DFT results

formula  case  theory  remark  lowest-energy charge state over the entire InAs bandgap [e]
interstitial H near the interface of Al2O3 on In-terminated InAs(001)  7.1 Å into the InAs from interface 1, the upper cation-terminated (001) face of InAs against Al2O3, bonded to 1 As at charge +1, bonded to 1 In at charge -1  HSE06 hybrid DFT  one site in one model; shallow levels aren't counted  1
H interstitial near the interface between HfO2 and In-terminated InAs(001)  1.8 Å into the InAs from interface 1, the upper cation-terminated (001) face of InAs against HfO2, bonded to 1 O at charge +1, bonded to 1 In at charge -1  r2SCAN meta-GGA  one site in one model; shallow levels aren't counted; its depth differs with its charge  1